Simulation summary

trigonal MnTi₆P₂ (P31m)
functional: r²SCAN-L
density of states within about 0.4 eV of the Fermi level: 1.017 states/eV per atom